First-principles data

- fluorinated anatase TiO2(101), with 5.2 terminal F and 5.2 bridging F per nm², etch step *TiF + HCl(g) → *TiF-Cl + H (on 1 O), where Cl is shared with Ti (HCl splitting its H-Cl bond), at a site with one Ti that starts bonded to O at 1.86, O at 1.93, O at 1.93, O at 1.96, O at 2.00 and F at 1.98 Å, 1.16 nm² cell: r²SCAN+rVV10 Ti-Cl distance at the transition state (a bond that the reaction forms) 3.04 Å, scissile Cl–H bond length in the transition structure 1.61 Å, ν_imag(TS) (lower bound) 1015 1/cm